## GeC (Cm)
r²SCAN results
remark: doubtful: it includes the strain energy of another functional's geometry
formation enthalpy: 0.71 eV/atom